Computed values

Task: estimate the DFT (PBE) result for ordered MgS0.5Se0.5 in P-4m2, tetragonal.
Answer: density 2.661 g/cm3, average nearest-neighbor distance 2.507 Å, lattice parameter a 4.132 Å, cell parameter along the c axis 5.834 Å and average nearest-neighbor distance at the 4-coordinate Mg site 2.530 Å